First-principles data

| crystal | space group | case | functional | remark | WF shift vs. the pristine surface [eV] |
|---|---|---|---|---|---|
| iridium | Fm-3m | tungsten as a solute on the (111) face, W substituting for an edge Ir atom of the close-packed B-type step (triangular microfacet) on unreconstructed vicinal (332), terrace width 12.5 Å, one W per 8.1 Å of step | DFT (PBEsol) | converged only to about 0.04 eV | 0.03 |
| copper | Fm-3m | zinc as a solute on the (111) face, Zn adatom bound to the {100}-microfaceted (A) step of unreconstructed (557), terrace width 12.4 Å, Zn spacing 7.6 Å along the step | DFT (PBEsol) | converged only to about 0.04 eV | -0.08 |
| ruthenium aluminide | Pm-3m | atomic N adsorbate on the (110)-oriented surface, unreconstructed vicinal (5 4 -1), [1-11] step edges, 10.9 Å wide terraces, linear coverage of one N per 10.3 Å of step, step site with terrace 1 Ru, edge 1 Ru and foot 1 Ru + 1 Al neighbours | DFT (PBEsol) | converged only to about 0.04 eV | 0.05 |
| molybdenum | Im-3m | palladium as a solute on the (110) face, Pd incorporated in the step-edge row by replacing one Mo, Pd–Pd spacing 8.1 Å along the step, steps running along [1-11] between 11.5 Å terraces on non-reconstructed vicinal (5 4 -1) | DFT (PBEsol) | converged only to about 0.04 eV | 0.02 |
| cobalt | Fm-3m | atomic O adsorbate on the (111)-oriented surface, non-reconstructed (332) vicinal, 11.3 Å terraces separated by close-packed type-B steps with triangular microfacets, O occupying fcc step sites 7.3 Å apart along the step, each binding 2 Co on the step edge and 1 in the terrace | DFT (PBEsol) | converged only to about 0.04 eV | 0.25 |